Calculated properties

r2SCAN+SOC gives free holes in monoclinic SnTaNbO6 (Cm, monoclinic) a Seebeck coefficient at 900 K (doping 1e+18 per cm³) of 800 μV/K, a Seebeck coefficient at 900 K (doping 1e+19 per cm³) of 602 μV/K, a Seebeck coefficient at 900 K (doping 1e+20 per cm³) of 403 μV/K and a Seebeck coefficient at 900 K (doping 1e+21 per cm³) of 206 μV/K.